{"formula": "MoRh₅Ga₄", "sg": "P4/mmm, #123", "xc": "DFT (r2SCAN)", "calculated band gap [eV]": 0.00}
{"formula": "FePt6Zn", "sg": "P4/mmm", "xc": "hybrid DFT (HSE06)", "calculated band gap [eV]": 0.00}
{"formula": "K₃CeP₂", "sg": "Ibam, #72", "xc": "hybrid DFT (HSE06)", "calculated band gap [eV]": 1.74}
{"formula": "Bi₂MgO₅", "sg": "P2₁/c, #14", "xc": "hybrid DFT (HSE06)", "calculated band gap [eV]": 2.06}